DFT results

Task: estimate the r2SCAN + spin-orbit coupling result for Fe13Co2 [C2/m].
Answer: MAE per unit volume 0.11 MJ/m³, magneto-crystalline anisotropy energy E$_{MCA}$ 0.0081 meV per magnetic atom, anisotropy field B$_a$ 0.11 T, κ (magnetic hardness) 0.15 and theoretical (BH)_max 215 kJ/m³